Calculated properties

According to r2SCAN+U, monoclinic Br8Pb2RbU (space group P2/m) has an energy above the ground-state hull of 58 meV/atom and a D_calc of 4.85 g/cc.
According to GW (G0W0@r2SCAN), CrVO4-type InO4P (space group Cmcm) has a theoretical energy gap of 5.64 eV. As measured, it has a band gap of 3.8 eV.
According to r2SCAN+rVV10, monoclinic RhTe6V2 (space group C2/m) has a 4d-projected local density of states at the Fermi level per eV per rhodium atom of 0.086, a 3d-projected local density of states at the Fermi level per eV per vanadium atom of 0.45, a 5s-projected local density of states at the Fermi level per eV per tellurium atom of 0.005 and a 5p-projected local density of states at the Fermi level per eV per tellurium atom of 0.19.
According to r²SCAN, cubic Ga2Ho3Ni6 (space group Im-3m) has a 5d-projected electron count per Ho site in the occupied bands of 2.3, a holmium 5d band centre (filled states only, Fermi level at zero) of -2.52 eV, a 3d-projected electron count per Ni site in the occupied bands of 8.9, a nickel 3d band centre (filled states only, Fermi level at zero) of -2.03 eV, a 4s-projected electron count per Ga site in the occupied bands of 1.2 and a gallium 4s band centre (filled states only, Fermi level at zero) of -7.39 eV.
According to r2SCAN+rVV10, K2As3 (space group Fmmm) has an electron effective mass along a of 0.75 m_e, a me* along c of 0.94 m_e and a b-axis electron effective mass of 4.3 m_e.
According to r²SCAN, orthorhombic Ni2TiZr2 (space group Immm) has a DOS at EF of 1.21 per eV per atom.
At the r²SCAN level, orthorhombic CrRh3 (space group Pmmn) shows a DOS at EF of 1.10 per eV per atom.
At the r2SCAN+rVV10 level, rhombohedral I6NaScTl2 (space group R3) shows a minimum scandium–iodine bond distance d_min of 2.88 Å, a minimum sodium–iodine bond distance d_min of 3.09 Å and a minimum thallium–iodine bond distance d_min of 3.46 Å.